First-principles data

pristine Pt(111) compared to a-SiO$_2$ with a surface OH density of 4.1 per nm², initial uptake of (1,3-cyclohexadiene)(p-cymene)ruthenium with no inhibitor, under 10 Pa of precursor | transition-state theory on r2SCAN+rVV10 (no better than guessing on published processes) (remark: this method missed its lab check on sticking probabilities; first steps on ideal surfaces, not a film's selectivity; one patch of a glass that a learned potential made; the limits are for a further step that takes 1 s or no time; the slab has a lower form; this approach missed its lab check on selectivity; uptake on Pt(111) may be too high; uptake on SiO2 may be too low) | lower limit of log10 of the uptake rate on Pt(111) over that on SiO2 (150 °C) 1.3 | lower limit of log10 of the uptake rate on Pt(111) over that on SiO2 (250 °C) 2.3 | lower limit of log10 of the uptake rate on Pt(111) over that on SiO2 (350 °C) 3.1 | upper limit of log10 of the uptake rate on Pt(111) over that on SiO2 (150 °C) 7.1 | upper limit of log10 of the uptake rate on Pt(111) over that on SiO2 (250 °C) 9.6 | upper limit of log10 of the uptake rate on Pt(111) over that on SiO2 (350 °C) 11.3